{"formula": "Ba1 Cu1 Ga1 P2", "sg": "No. 156", "xc": "r2SCAN", "E_form [eV atom⁻¹]": -0.66}
{"formula": "SrCu2RhN3", "sg": "Pm", "xc": "r2SCAN", "E_form [eV atom⁻¹]": -0.15}
{"formula": "Cu2 Ni3 S4", "sg": "No. 166", "xc": "r2SCAN+rVV10", "E_form [eV atom⁻¹]": -0.33}
{"formula": "Au1 Cu1 Se1", "sg": "No. 62", "xc": "r2SCAN+rVV10", "E_form [eV atom⁻¹]": -0.11}